Calculated properties

The etch step *HfF2 + HF(g) → *HfF2-F + H (on 1 O) (HF splitting its H-F bond; once the site has reacted with 2 HF) on bare amorphous HfO$_2$ surface (surface area of 1.19 nm² per cell) was studied in r²SCAN+rVV10 (remark: one patch of a glass that a learned potential made; the reference surface relaxed to a lower form; the site starts with other ligands than the equation's), where its new hafnium–fluorine bond length in the product equals 2.34 Å.